DFT (PBE) predicts that ScInAlN3(11-20) (#156) (4.7 Å film) has a surface energy of 2.18 J m⁻².
DFT (PBEsol) predicts that the (001) surface of theta-Al2O3 (C2/m) (5.4 Å film) has a valence band maximum below the vacuum level of 6.71 eV.
rev-vdW-DF2 gives a sheet of Fe2SSe (P4mm) (2 layers) (remark: doubtful) a work function φ of 4.57 eV.
rev-vdW-DF2 predicts that a 2D form of ZrSSe (#164) (4 layers) has a CBM depth below vacuum of 5.51 eV.
DFT-LDA predicts that Mn3S2Se (#71) has a near-E_F spin polarization of -30.48 % and a max. atomic spin moment m_s of 3.312 Bohr magnetons.
SevenNet-l3i5 (machine-learned potential) predicts that double perovskite LiLa2TaO6 has a mean atomic volume of 13.3 A^3/atom.
DFT-LDA predicts that PtNiSi2(010) (#26) (5.9 Å film) has a work function φ of 5.05 eV.
LDA+U gives a 2D form of CuSnO2 (#99) (3 layers) (remark: doubtful) a D(E) averaged from about 0.2 eV below to about 0.2 eV above E_F of 0.356 states/eV per atom.
DFT (PBE) gives L11 CoPt(10-10) (#166) (6.2 Å film) a D(E) averaged from about 0.2 eV below to about 0.2 eV above E_F of 1.304 states/eV per atom, a near-E_F spin polarization of -66.80 % and a max. atomic spin moment m_s of 1.978 Bohr magnetons.
RPBE predicts that BAlAsSb(11-20) (#160) (5.8 Å film) (remark: doubtful: the gap is so narrow that the bands may be crossed or inverted) has a calculated lowest direct bandgap of 0.207 eV.
DFT (PBEsol) predicts that B substituting for C (next to 4 Ta and 2 V) in VTaC2 (P4/mmm) (1 in 16) has a cell parameter a of 3.061 Å, a length of lattice vector c of 4.303 Å, an avg. dopant–NN distance (6 neighbors) of 2.174 Å and a relative change in mean atomic volume of 0.525 %.
DFT (PBEsol) predicts that a 2D form of 3R-MoS2 (4 layers) has a calculated band-gap energy of 0.84 eV.